DFT results

Calculations on TiIn2C (P4/nmm) with PET-MAD, harmonic, on a structure that the potential relaxed and DFT didn't yield a frequency of the softest zone-centre optic mode with a machine-learning interatomic potential (negative when imaginary) of 2 cm-1, a highest Γ-point phonon frequency without LO-TO splitting (machine-learning potential) of 648 cm-1, a lowest phonon frequency at cell-doubling wavevectors from a machine-learning potential (negative if imaginary) of 1 cm-1 and a maximum phonon frequency (machine-learning potential) of 699 cm-1. Calculations on Mg2Ga2O3 (P2/m, #10) with PET-MAD, harmonic, on a structure that the potential relaxed and DFT didn't yield a frequency of the softest zone-centre optic mode with a machine-learning interatomic potential (negative when imaginary) of 28 cm-1, a highest Γ-point phonon frequency without LO-TO splitting (machine-learning potential) of 759 cm-1, a lowest phonon frequency at cell-doubling wavevectors from a machine-learning potential (negative if imaginary) of -12 cm-1, a wavenumber of the largest imaginary mode from a machine-learned force field (written as negative, 0 if absent) of -17 cm-1 and a maximum phonon frequency (machine-learning potential) of 772 cm-1. With PET-OMat, harmonic, on a structure that the potential relaxed and DFT didn't, we obtain for LiGdHfO4 (Pnnm) a frequency of the softest zone-centre optic mode with a machine-learning interatomic potential (negative when imaginary) of 68 cm-1, a highest Γ-point phonon frequency without LO-TO splitting (machine-learning potential) of 659 cm-1, a lowest phonon frequency at cell-doubling wavevectors from a machine-learning potential (negative if imaginary) of 41 cm-1, a wavenumber of the largest imaginary mode from a machine-learned force field (written as negative, 0 if absent) of 0 cm-1, a maximum phonon frequency (machine-learning potential) of 695 cm-1 and an average vibrational frequency calculated with a machine-learned force field of 330 cm-1. With PET-MAD, harmonic, on a structure that the potential relaxed and DFT didn't, we obtain for MgNi5As4 (P42mc, #105) a frequency of the softest zone-centre optic mode with a machine-learning interatomic potential (negative when imaginary) of 58 cm-1, a highest Γ-point phonon frequency without LO-TO splitting (machine-learning potential) of 322 cm-1, a lowest phonon frequency at cell-doubling wavevectors from a machine-learning potential (negative if imaginary) of 34 cm-1, a wavenumber of the largest imaginary mode from a machine-learned force field (written as negative, 0 if absent) of 0 cm-1, a maximum phonon frequency (machine-learning potential) of 326 cm-1 and an average vibrational frequency calculated with a machine-learned force field of 178 cm-1.